Within LDA, RhIrBaB2 (I-4m2, No. 119) is found to have a volume per atom of 16.8 Å³/atom. Within PBEsol, NiHfN2 (I41/amd) (remark: not the ground state; doubtful) is found to have a volume per atom of 10.1 Å³/atom. Al3CuLa (I4mm, No. 107) was studied in PBEsol, where its volume per atom equals 19.2 Å³/atom. Within PBEsol, Zn3Be2Se4Te (R3m, No. 160) (-1% biaxial strain in the (11-20) plane) is found to have a volume per atom of 20.9 Å³/atom.